Computed values

r2SCAN with HSE06 band edges run on rutile (titanium(IV) oxide), Al_i defect (remark: further charges may be stable) finished: zero phonon line (hole capture at charge +2) = 3.21 eV, relaxation energy (hole capture at charge +2) = 0.69 eV, mean phonon energy (hole capture at charge +2) = 81 meV, lower bound on the Huang Rhys factor (hole capture at charge +2) = 8.4, classical barrier to nonradiative capture (hole capture at charge +2) = 2.32 eV, emission peak if radiative (hole capture at charge +2) = 2.53 eV
PBE0 run on β-trisilicon tetranitride, Ge_Si–O_N pair (remark: the host may rearrange around Ge_Si–O_N(-3); some electrons of Ge_Si–O_N(-3) may be the host's own; the host may rearrange around O_N(-1)) finished: binding energy (positive if they attract) (Ge_Si(-2) + O_N(-1) → Ge_Si–O_N(-3)) = 0.23 eV